DFT results

Q: What does PBEsol ΔSCF on r²SCAN+rVV10 geometries give for a C atom (bonded to 3 H and N; one of 8 alike) of intact adsorbed Zr(NMe2)4 on bare TiN(100) surface (coverage 0.86 per nm²) (remark: not checked against measurements; the hole is probably overscreened in this small cell)?
A: The C 1s BE shift (adsorbate-free surface WF added, ref. C bonded to 3 H and N in TDMAZ gas) is -1.58 eV.

Task: estimate the transition-state theory on PBEsol with r²SCAN+rVV10's prefactor result for a single Ir adatom on a pseudomorphic Cu monolayer on Ir(111) (remark: not checked against measurements; the added element's arrangement is assumed).
Answer: hopping rate per path in the easiest direction at 25 °C 4e+09 s⁻¹, hopping rate per path in the easiest direction at 100 °C 1.4e+10 s⁻¹ and hopping rate per path in the easiest direction at 250 °C 6.2e+10 s⁻¹

Q: What does rev-vdW-DF2 give for the reaction (EtCp)* → cyclo[C(CHCH3)CHCHCHCH]* + H* on Ni/Si-terminated NiSi(111) (remark: this method missed its lab check; the barrier may be too low, as DFT didn't follow the whole path)?
A: The forward activation barrier from the adsorbed reactant is 1.30 eV.

Task: estimate the HSE06 result for substitutional P on the O site (P_{O}) in monoclinic hafnium dioxide (No. 14) (on the O site with 3 Hf neighbours at a mean 2.08 Å, net spin 0 μB at charge +7 and 1 μB at charge +6) (remark: it has rearranged away from the named sites; one charge is never the lowest (negative U); an unsure charge correction; the host also self-traps holes; such energies were too low in their lab check).
Answer: Eem^vert (h⁺ capture, initial q = +6) 0.50 eV and vertical hole photoionization energy of the defect in charge state +7 4.41 eV

Task: estimate the HSE06 on r²SCAN geometries result for the metal with the most spin at an O vacancy holding one H (charge 0; with one electron trapped on metals) in non-crystalline Ga2O3 (remark: not checked against measurements; a learned potential made the glass; this method's Ga and In couplings were 30 to 70% too small in two measured radicals; the isotropic part lacks core polarization; such forms are almost never the stable ones; some sites may ionize in a larger cell).
Answer: isotropic ⁶⁹Ga hyperfine coupling (mean over the 6 sites where it's bonded to 4 O) 2788 MHz

Task: estimate the rev-vdW-DF2//r²SCAN+rVV10 result for gaseous InF2(OCH3) (remark: only r2SCAN+rVV10 has a lab check's verdict).
Answer: E_dim per dimer (negative = bound) -2.16 eV

Task: estimate the LAK on r²SCAN geometries result for a Ga atom (bonded to 4 O; 3.84 Å from the defect) at interstitial H (charge -1; as a hydroxyl; nearest metals Zn at 2.5 Å, In at 2.7 Å, In at 2.7 Å, Zn at 3.1 Å and In at 3.3 Å) in InGaZnO4 (amorphous, low density, 5.24 g/cm³) (remark: such values missed their lab check; a learned potential made the glass; it may ionize in a larger cell; metals trap two of the electrons, and in HSE06 such forms are almost never as stable as charge +1; includes a lasting rearrangement of the glass).
Answer: nuclear quadrupole coupling constant C_Q of ⁷¹Ga 15.4 MHz

Q: What does PBE0-D3(BJ)//ωB97X-D3(BJ) give for the gas-phase electron-impact dissociative ionization CBr + e⁻ → C⁺ + Br + 2e⁻ (remark: not checked against measurements)?
A: The thermodynamic threshold (T = 0 K) is 15.08 eV.

Q: What does r²SCAN give for an O atom (bonded to 4 In; 3.98 Å from the defect) (the higher in shift of 2 such) at an O vacancy holding one H (charge +1; as H on metal; the missing O was bonded to 3 In; nearest metals In at 2.3 Å, In at 2.7 Å, In at 2.8 Å, In at 2.8 Å and In at 3.6 Å) in non-crystalline In2O3 (remark: not checked against measurements; a learned potential made the glass; without the cell's charged background, about 0.2 eV higher per unit of positive charge; with the core hole its sign may differ)?
A: The ΔEB(O 1s, initial state) with respect to the pristine-film O average is 0.48 eV and the ΔEB(O 1s, initial state) with respect to the same site in the defect-free cell is 0.15 eV.

Task: estimate the rev-vdW-DF2 result for the reaction C2H2* → CHC* + H* on Ru(0001) (remark: not checked against measurements).
Answer: surface reaction energy ΔE, each adsorbate in its own cell -0.07 eV

Task: estimate the transition-state theory on ωB97M-V//r²SCAN+rVV10 result for the etch step (*Si)2(*SiCl)GeCl + HCl(g) → (*Si)2GeCl2 + *SiHCl (HCl breaking the Ge-Si dimer bond) on Si0.5Ge0.5(100)-2×1 capped with one Cl per dimer atom (at a site where one Ge atom starts bonded to Cl at 2.16, Si at 2.40, Si at 2.41, Si at 2.46 Å, 1.22 nm² cell) (remark: r2SCAN+rVV10 missed its lab check on barriers; one random arrangement of the alloy).
Answer: log10 of the reaction rate per free site (s⁻¹) from the gas at 1 Torr and 25 °C -27.0, log10 of the reaction rate per free site (s⁻¹) from the gas at 1 Torr and 250 °C -14.2, log10 of the reaction rate per free site (s⁻¹) from the gas at 1 Torr and 600 °C -7.3 and log10 of the rate coefficient in s⁻¹ for crossing the activation barrier from the adsorbed state, 25 °C -20.2

Q: What does optB88-vdW//rev-vdW-DF2 give for Si3H8_ads → SiH3SiH2SiH2_ads + H_ads on silicon-terminated tetragonal WSi2(112) (remark: not checked against measurements)?
A: The surface reaction energy ΔE, each adsorbate in its own cell is -1.23 eV.

Q: What does ωB97M-V//r²SCAN+rVV10 give for a full inhibitor layer of butyl(dimethylamino)dimethylsilane (bound by SiMe2(nBu)(NMe2) + H* → SiC6H15* + C2H7N) on amorphous SiO2 surface with an OH density of 4.1 nm⁻² (1.45 nm² cell, 2.1 molecules per nm²) (remark: r2SCAN+rVV10 missed its lab check on layers' densities and losses; one patch of a glass that a learned potential made; the slab has a lower form)?
A: The mean reaction energy, ΔE_rxn, per molecule is -1.30 eV and the reaction energy of re-inserting the least stable molecule into the layer is -1.42 eV.

Q: What does r²SCAN give for a Zn atom (bonded to 4 O; 3.35 Å from the defect) at an O vacancy (charge +2; the missing O was bonded to 1 In and 2 Ga; nearest metals Ga at 2.2 Å, In at 2.6 Å, Ga at 3.0 Å, Zn at 3.4 Å and In at 3.5 Å) in non-crystalline In–Ga–Zn oxide with [In]:[Ga]:[Zn] = 1:3:2 (remark: not checked against measurements; a learned potential made the glass; includes a lasting rearrangement of the glass; without the cell's charged background, about 0.2 eV higher per unit of positive charge; with the core hole its sign may differ)?
A: The ΔEB(Zn 1s, initial state) with respect to the pristine-film Zn average is 0.63 eV and the ΔEB(Zn 1s, initial state) with respect to the same site in the defect-free cell is 0.12 eV.

Q: What does DLPNO-CCSD(T)/CBS//B3LYP-D4 plus ωB97M-V/SMD solvation give for water-induced Ge–H bond rupture in GeH(SiH3)2–H, a cluster model for SiGe, in aqueous solution (3 further explicit waters, in pure water, direct path with no adduct) (remark: this method missed its lab check; ωB97M-V's barriers for Ge and SiGe are far above those from measured etch rates)?
A: The effective activation Gibbs energy at 25 °C (maximum rise above the lowest preceding minimum, reactants included) is 210.4 kJ/mol and the log10 of the Eyring rate constant per bond (s⁻¹) in pure water at 25 °C is -24.1.

Task: estimate the r²SCAN result for S substituting for Si at the coincidence interface of B20 CoSi(001) with Ru(0001) (one solute atom per 0.96 nm², matched at 5:15 surface cells, rotated by 11.6°, Ru strained by 2.5% and -1.4%) (remark: not checked against measurements; an idealized interface, with no sites tried inside the Ru; the host has moments that may be an artifact; the interface was relaxed in a higher electronic state; the conductor would break within itself first).
Answer: free-surface segregation energy from a substitutional site in bulk CoSi (negative if bound) (solute on the Ru fracture surface) -2.81 eV

Q: What does HSE06-D3(BJ)//r²SCAN+rVV10 give for the reaction Al* + 3 F* + 3 Sn(acac)2(g) → Al vacancy + Al(acac)3(g) + 3 SnF(acac)(g) at a top Al atom (originally bonded to 2 O and 2 F) on amorphous Al2O3 with 7.2 F/nm² (1.11 nm² cell) (remark: r2SCAN+rVV10 missed its lab check on which materials etch; one patch of a glass that a learned potential made; the surface is metastable, as it has a lower form)?
A: The overall ΔE per removed atom is 1.35 eV.

Task: estimate the PBE0-D3(BJ)/SMD//B3LYP-D4 with no outer waters result for the ligand-exchange equilibrium [VOF3(H2O)2] + HF ⇌ [VOF3(HF)(H2O)] + H2O in water (remark: not checked against measurements, and ωB97M-V/SMD's mean absolute error on binding constants is 8.1 log units).
Answer: decadic logarithm of Keq at 25 °C -2.8

Q: What does transition-state theory on r²SCAN+rVV10 (no better than guessing on published processes) give for the initial uptake of BCl3 with no inhibitor on bare Si(100), with buckled dimers (p(2×2)) versus dried amorphous SiO2, with strained, exposed Si and 1.4 free OH per nm² (precursor at 10 Pa) (remark: this method missed its lab check on sticking probabilities; first steps on ideal surfaces, not a film's selectivity; one patch of a glass that a learned potential made; the limits are for a further step that takes 1 s or no time; the slab has a lower form; this approach missed its lab check on selectivity; uptake on bare Si may be too high)?
A: The lower bound on log10 S at 500 °C (S being the uptake rate on bare Si divided by that on dried SiO2) is 0.7, the lower bound on log10 S at 600 °C (S being the uptake rate on bare Si divided by that on dried SiO2) is -0.9, the upper limit of log10 uptake-rate selectivity for bare Si over dried SiO2 at 500 °C is 4.4 and the upper limit of log10 uptake-rate selectivity for bare Si over dried SiO2 at 600 °C is 5.7.

Task: estimate the r²SCAN+rVV10 result for InP(110) (initially clean) + 8.2 HF(ads) per nm² (1.47 nm² cell) (remark: a rebuilt layer, which a real surface needn't reach; from a provisional projection).
Answer: mean ICOHP of the intact In–P back bonds before modification, for surface In bonded to 1 F of the added atoms -4.35 eV and post-modification mean ICOHP of surviving back bonds to P at surface In bonded to 1 added F -4.60 eV

Q: What does PBEsol give for tetragonal P42/nmc Hf0.5Zr0.5O2 with Cr substituting 6.25% of the cation sites and charge-compensating vacancies on 1.56% of the O sites (stress-free, one quasi-random Hf15Zr15Cr2O63 cell) (remark: the same calculation in r2SCAN+rVV10 missed its lab check; the tetragonal cell is distorted, and is tetragonal only on average)?
A: The εr^S (static, mean) is 35.5, the smallest eigenvalue of the static εr tensor at zero strain change is 21.0, the intermediate principal component of the static permittivity tensor (clamped) is 39.0 and the ε_max^S (static, largest principal value) is 46.5.

Q: What does r²SCAN+rVV10 give for Si-doped monoclinic Hf0.5Zr0.5O2 (P21/c) with 9.38% of cation sites substituted (stress-free, one quasi-random Zr15Hf14Si3O64 cell) (remark: the monoclinic phase is strongly distorted)?
A: The mass density ρ is 7.555 g/cm3 and the ω_eff of the polar phonons is 339 1/cm.

Task: estimate the one-shot HSE06 on r²SCAN+rVV10 orbitals and geometries result for a slab model of the monoclinic ZrO2 (100) surface (P21/c, free-standing, 6 cation layers) (with 2 × (O replaced by 2 F) on each face per 28 Å² cell) (remark: not checked against measurements).
Answer: surface energy per unit area (mean of both faces, relative to the crystal and free HF and H2O at 0 K) -0.86 J/m², excess energy over the bulk monoclinic (P21/c) polymorph and free HF and H2O molecules at 0 K -246.7 meV per cation, reaction energy relative to the bare film per O replaced by 2 F, consuming HF and releasing H2O (negative if favorable) -2.146 eV and change in ionization potential relative to the bare film (from the bulk VBM, averaged over both surfaces) -0.03 eV

Q: What does HSE06 give for V_O with added N near the a-HfO2/a-InGa3Zn2O8 interface (0.1 Å into the amorphous HfO2 from interface 2) (remark: one site in one model; not checked against measurements)?
A: The binding energy with respect to atomic N (positive = exothermic binding), q = 0 → 0 is 3.69 eV.

Q: What does rev-vdW-DF2 give for the reaction SiH2SiH2* → 2 SiH2* on Si-terminated MnP-type RhSi(011) (axes b < a < c) (remark: this method missed its lab check)?
A: The forward activation barrier from the adsorbed reactant is 0.58 eV.

Q: What does optB88-vdW//r²SCAN+rVV10 give for bis(cyclopentadienyl)dimethylhafnium adsorbed on a full inhibitor layer of acetylacetone (enol) (bound by Hacac + NH2* → C5H7O2* + NH3; 3.4 per nm²) on amorphous Si3N4 with 4.3 NH2 and 4.3 NH per nm² (1.16 nm² cell) (remark: not checked against measurements; one patch of a glass that a learned potential made; the slab has a lower form)?
A: The E_ads of the molecule (negative = bound) is -0.92 eV.

Q: What does HSE06 on r²SCAN geometries give for an O atom (bonded to 2 In, 1 Ga and 1 Zn; to 1 In, 1 Ga and 1 Zn without the defect; 3.67 Å from the defect) at an O vacancy (charge +2; the missing O was bonded to 1 In, 2 Ga and 1 Zn; nearest metals Ga at 1.9 Å, Ga at 2.2 Å, Zn at 2.3 Å, In at 2.7 Å and Ga at 3.0 Å) in non-crystalline In–Ga–Zn oxide with [In]:[Ga]:[Zn] = 2:3:1 (remark: such values missed their lab check; a learned potential made the glass)?
A: The ¹⁷O C_Q is 4.33 MHz.

Task: estimate the HSE06-D3(BJ) on r²SCAN+rVV10 geometries result for a 5-layer stack of MoS2 in AbA BcB AbA BaB CbC stacking (sites lettered from the bottom, anions in capitals) (remark: not checked against measurements).
Answer: electrostatic potential jump from the vacuum below to the vacuum above 51.9 mV and perpendicular 2D polarization P⊥ (positive from bottom to top) 0.460 pC/m

Task: estimate the LAK on r²SCAN geometries result for a Zn atom (neighbours O at 1.91, 1.96 and 1.97 Å; nearest metal Zn at 2.85 Å; 2.38 Å from the defect) at an O vacancy holding one H (charge 0; as H on metal; the missing O was bonded to 1 Ga and 3 Zn; nearest metals Ga at 1.9 Å, Zn at 2.4 Å, Zn at 2.6 Å, Ga at 2.8 Å and Zn at 2.9 Å) in a-GaZnO (Ga:Zn = 1:1) (remark: a learned potential made the glass; this form is never the stable one in HSE06).
Answer: integrated s spin density within the atom's PAW sphere 0.031 electrons, np↑ − np↓ within the atomic PAW sphere 0.038 electrons and nd↑ − nd↓ in the atom's PAW sphere 0.009 electrons

Task: estimate the ωB97M-V//ωB97X-D3(BJ) result for the gas-phase dissociation tBuCOOH⁺ → (CH3)3CCO⁺ + OH (parent molecule: pivalic acid) (remark: not checked against measurements).
Answer: dissociation energy (T = 0 K) 1.19 eV

Task: estimate the HSE06+D3(BJ)//r²SCAN+rVV10 result for 4-atom Au cluster on the clean buckled-dimer Si(100)-p(2×2) surface (unreacted with the surface) (remark: the same calculation in r2SCAN+rVV10 missed its lab check; may include a change of the surface itself; rests on an intact structure that is metastable against reacting with the surface).
Answer: energy of the heaped or upright form less the flat-lying form 0.71 eV

Task: estimate the ωB97M-V/C-PCM//B3LYP-D4 result for the aqueous cleavage of the Si-N bond of Si(NH2)(OH)2-N(SiH3)2 (a cluster model of silicon nitride) by water (3 further explicit waters, in pure water, associative path) (remark: this method missed its lab check).
Answer: ΔG(separated reactants → reactant complex) at 25 °C 25.1 kJ/mol, Gibbs energy change at 25 °C on going from the separated reactants to transition state 1 (Si-O formation accompanied by 2 H transfers) 76.0 kJ/mol, Gibbs free energy at 25 °C of adduct intermediate Int1 referenced to the infinitely separated reactants 9.5 kJ/mol, G(INT2, adduct) − G(separated reactants) at 25 °C 62.1 kJ/mol and G(product complex) − G(separated reactants) at 25 °C -25.3 kJ/mol